{"compound": "tetragonal Cu4NH", "space_group": "P-42m", "system": "neutral vacant H site, +1.2% biaxial (001) strain, 24-atom supercell, elemental reference states", "method": "SevenNet-l3i5 (machine-learned potential)", "ΔEf [eV]": -0.3}
{"compound": "C15 KBi2", "system": "neutral interstitial O, bismuth-rich, 24 atoms/cell", "method": "MACE-MPA-0 (machine-learned potential)", "ΔEf [eV]": -2.0}
{"compound": "4H-SiC", "space_group": "P63mc", "system": "neutral interstitial Si, carbon-rich, 32 atoms/cell", "method": "PET-OMat-S (machine-learned potential)", "ΔEf [eV]": 9.0}
{"compound": "monoclinic HfZrO4", "space_group": "Pc", "system": "neutral vacant O site (site 3 of 4), 24-atom cell, μi = μi(pure element)", "method": "GGA-PBE", "ΔEf [eV]": 6.0}
{"compound": "hexagonal CdTe", "system": "neutral vacant Cd site, cadmium-rich, 36 atoms/cell", "method": "GGA-PBEsol", "ΔEf [eV]": 2.5}
{"compound": "orthorhombic PtAgCuZn", "space_group": "Pmm2", "system": "neutral Ag on the Zn site, 32-atom cell, μi = μi(pure element)", "method": "MACE-MPA-0 (machine-learned potential)", "ΔEf [eV]": 0.5}
{"compound": "monoclinic Ta3Nb2C5", "space_group": "C2/m", "system": "neutral vacant Ta site (site 2 of 2), 30-atom cell, μi = μi(pure element)", "method": "r²SCAN", "ΔEf [eV]": 3.7}
{"compound": "hexagonal In3GaN4", "space_group": "P63mc", "system": "neutral In on the Ga site, 32-atom cell, μi = μi(pure element)", "method": "MACE-MPA-0 (machine-learned potential)", "ΔEf [eV]": 1.3}
{"compound": "orthorhombic LaYNi2C4", "space_group": "Pmm2", "system": "neutral vacant Y site, 32-atom cell, μi = μi(pure element)", "method": "PET-MAD-S 1.6 (machine-learned potential)", "ΔEf [eV]": 3.2}
{"compound": "rhombohedral In2GaAlS6", "space_group": "R3", "system": "neutral Al on the In site (site 2 of 2), 30-atom cell, μi = μi(pure element)", "method": "GGA-PBE", "remark": "doubtful: it includes the strain energy of another functional's geometry", "ΔEf [eV]": -1.3}
{"compound": "rhombohedral InGa3S6", "space_group": "R3", "system": "neutral interstitial In, 30-atom cell, μi = μi(pure element)", "method": "PET-OMat-S (machine-learned potential)", "ΔEf [eV]": 0.9}
{"compound": "cubic BaSrZrGeO6", "space_group": "F-43m", "system": "neutral Sr on the Ba site, 40-atom cell, μi = μi(pure element)", "method": "optB88-vdW", "remark": "doubtful: it includes the strain energy of another functional's geometry", "ΔEf [eV]": -0.4}